First-principles data

Crystal & Method & Remark & E_f (q = 0), W-rich, μ_N from N2 gas and μ_H from H2 gas [eV] & E_f (q = 0), Se-rich, μ_N from N2 gas and μ_H from H2 gas [eV] \\
\hline
Se vacancy filled by NH3 in a freestanding 2H-WSe2 monolayer & r2SCAN+rVV10 & the same atoms are lower as another defect; a lower bound, as the guest's own compounds aren't counted; not checked against measurements & 0.91 & 1.72 \\